DFT results

[HSE06 ΔSCF on r2SCAN+rVV10 geometries] clean (1-102)-oriented α-Al2O3 surface, S atom (bonded to H and C, and to Al of the surface; donating an H bond to O) of intact adsorbed EtSH, surface coverage 0.82 nm⁻² (remark: not checked against measurements; at best metastable, as a reacted form is lower): S 2p3/2 core-level shift (CLS) referenced to S bonded to H and C in gas-phase C2H5SH = -0.33 eV
[RPBE ΔSCF on r2SCAN+rVV10 geometries] bare TiN(100), S atom (in FS; bonded to F, and to 2 Ti of the surface) of reacted SF4 (split into FS (on Ti) and 3 × F (on Ti)), coverage 0.86 per nm² (remark: not checked against measurements; other products may be lower): EB(S 2p3/2) + Φ(adsorbate-free surface) − EB(S 2p3/2 of S bonded to 4 F in gas-phase SF4) = -11.70 eV